First-principles data

An H atom (neighbours In at 1.75 Å (which has 5 O), In at 2.05 Å (6 O); nearest O at 2.25 and 2.54 Å) at interstitial H (charge -1; as H on metal; nearest metals In at 1.7 Å, In at 2.1 Å, In at 3.1 Å, Ga at 3.2 Å and Ga at 3.4 Å) in non-crystalline In–Ga–Zn oxide with [In]:[Ga]:[Zn] = 4:1:1 was studied in r2SCAN (remark: such values missed their lab check, which had only other elements; a learned potential made the glass; usually not the lowest form at this charge), where its ²H C_Q equals 0.073 MHz and its electric field gradient asymmetry parameter equals 0.15.